Computed values

Within r²SCAN+rVV10, the (001) surface of KFeCl4 [P21/c] (9.7 Å film) is found to have a total magnetic moment per atom of 0.83 μ_B/atom. Within GGA-PBEsol, ScPtPdIn [F-43m] is found to have a lowest optical-branch frequency at the BZ center (negative for an imaginary mode) of 84.42 1/cm. Within r²SCAN, the (110) surface of MoNi2Cu [P4/mmm] (5.5 Å film) is found to have an average nearest-neighbour interatomic distance of 2.482 Å, a geometric slab thickness excluding atomic radii of 3.603 Å and a minimum nearest-neighbour distance of 2.457 Å. LaYAl2 [P4/mmm, tetragonal] was studied in LDA, where its density of states within about 0.4 eV of the Fermi energy equals 0.512 states/eV per atom. cubic SrTiO3 [Pm-3m] was studied in rigid-ion Morse (force field), where its speed of sound (longitudinal, polycrystalline) equals 7.676 km s⁻¹, its transverse elastic wave velocity in the polycrystal equals 4.368 km s⁻¹ and its Debye temperature from elastic constants equals 630.2 K. When it is measured, the longitudinal speed of sound is 8.03 km/s (perovskite structure, polycrystal), the transverse speed of sound is 4.78 km/s (perovskite structure, polycrystal) and the Debye temperature is 689.6 K (perovskite, cubic, 298 K, from elastic constants, Hill average of single-crystal constants, ultrasonic pulse). A neutral Mg vacancy (next to 1 La, 6 Mg and 3 Rh) in Mg9LaRh3 [P-1] (26-atom cell, from the pure elements) was studied in rev-vdW-DF2 (remark: doubtful: it includes the strain energy of another functional's geometry), where its energy of formation equals 1.08 eV. Within LDA, the CdHgOSe (100) surface [Pca2_1, orthorhombic] (6.7 Å thick layer) is found to have an electron affinity of 5.08 eV. Within r²SCAN, a neutral Ga vacancy defect (VGa) in MgLaNi2Ga2 [P-3m1, trigonal] (24 atoms/cell) is found to have a density of states within about 0.4 eV of the Fermi energy of 0.609 states/eV per atom. the Ti4Co5Ag (101) surface [P4/mmm, tetragonal] (11.7 Å thick layer) was studied in GGA-PBEsol, where its calculated bandgap equals 0.00 eV. Within r²SCAN, a Cl-on-Te substitution (ClTe) in Pd7SnP2Te2 [I4/mmm, tetragonal] (on 1 of 4 sublattice sites) is found to have a length of lattice vector a of 3.928 Å, a unit cell dimension c of 28.57 Å, an average distance from the dopant site to its 5 nearest neighbors of 2.763 Å and a change in average atomic volume of -0.953 %. Within optB88-vdW, a H-on-O substitution (HO) (6-fold site) in Ba3SrNb2O9 [P-3m1, trigonal] (on 1 of 18 sublattice sites) (remark: doubtful) is found to have a total spin moment per cell of 0.498 Bohr magnetons and a largest atomic spin magnetic moment of 0.152 Bohr magnetons. ScTi4Rh5 [P4/mmm] was studied in r²SCAN, where its length of lattice vector a equals 2.999 Å, its unit cell dimension c equals 16.82 Å, its mass per unit volume equals 8.243 g/cm³, its average nearest-neighbour interatomic distance equals 2.676 Å and its minimum nearest-neighbour distance equals 2.616 Å.